Computed values

| crystal | case | theory | remark | E_t − E_V (+4/+3, ML WS2) [eV] |
|---|---|---|---|---|
| complex of one oxygen vacancy and 2 hydrogen atoms near the interface of amorphous HfO2 on single-layer WS2 | in the amorphous HfO2, 1.1 Å away from interface 1 | TASK | one site in one model; one charge is only metastable; the passivant doesn't stay bonded at the defect; the defect moves or rebonds away from this site; the same calculation in HSE06 missed its lab check | 3.54 |